Q: What does DFT (PBEsol) give for ordered MgS₀.₅Te₀.₅ (space group P3m1) (remark: doubtful)?
A: The V/N is 27.5 Å³/atom.

Q: What does DFT (PBE) give for LiAgF₂ (space group P6₃/mmc) (remark: doubtful: it includes the strain energy of another functional's geometry)?
A: The structural energy difference relative to the Cm form is -22.50 meV/atom.

Task: estimate the DFT (PBEsol) result for LuMg₂ (space group Fd3̄m).
Answer: V/N 24.2 Å³/atom

Task: estimate the DFT (PBEsol) result for ordered Mg₀.₆₂₅Cd₀.₃₇₅S (space group P4̄) (under uniaxial strain of -0.5% in the [100] direction).
Answer: elastic strain energy 0.061 meV/atom and uniaxial stress σ (positive in tension) -0.137 GPa